Computed values

Q: What does PET-OMAD-S (machine-learned potential) give for the (100) facet of tetragonal O4 Si1 Sn1 (P-421m) (4.5 Å film)?
A: The γ_surf is 0.58 J m⁻².

Task: estimate the r²SCAN+D3(BJ) result for a two-dimensional crystal of monoclinic Mo4 S3 Se5 (Cm) (1 layer).
Answer: directionally averaged hole effective mass (harmonic mean) 0.584 mₑ

Task: estimate the LDA result for Pb4Te3Se (Pm-3m).
Answer: mixing energy relative to PbSe and PbTe in the Fm-3m structure 24.87 meV atom⁻¹

Task: estimate the PBEsol result for the (100) facet of orthorhombic Au1 K1 S1 (Cmcm) (15.7 Å film).
Answer: computed bandgap 1.91 eV

Q: What does PBE give for InAl4P3As2 (R3m)?
A: The K0 is 71 GPa.

Q: What does PBE give for orthorhombic Fe8 S1 Se1 Te6 (Amm2)?
A: The theoretical density is 6.051 g/cm^3, the average nearest-neighbour interatomic distance is 2.424 Å, the unit cell dimension a is 7.160 Å, the b-axis length is 7.170 Å, the unit-cell edge length c is 14.15 Å and the average distance between S and its 4 nearest neighbours is 2.260 Å.

Q: What does r²SCAN+rVV10 give for the (100) surface of Co2NiSi6 (I4/mmm) (7.6 Å film)?
A: The DOS within ~0.2 eV of EF is 0.495 states/eV per atom.

Task: estimate the PBEsol result for a neutral As-on-Al antisite (site 2 of 2) in orthorhombic Al2 As5 B2 Ga1 (Imm2) (50-atom cell, from the pure elements).
Answer: ΔEf 2.22 eV

Q: What does LDA (VWN) give for a sheet of HfTe2 (P-3m1) (5 layers)?
A: The computed bandgap is 0.00 eV.

Q: What does PBEsol give for the (100) surface of TiCuAl2 (Pmn21) (6.2 Å film)?
A: The average nearest-neighbour interatomic distance is 2.560 Å, the separation of the film's two opposite outermost atomic planes is 4.498 Å and the shortest interatomic distance is 2.423 Å.

Q: What does r²SCAN give for a neutral vacancy on the Mg sublattice in CsCl-type MgTl (32-atom cell, Tl-rich) (remark: doubtful: it includes the strain energy of another functional's geometry)?
A: The ΔEf is 0.15 eV.

Q: What does TPSS give for rhombohedral C1 Si3 (R-3m)?
A: The DOS within ~0.4 eV of EF is 0.149 states/eV per atom.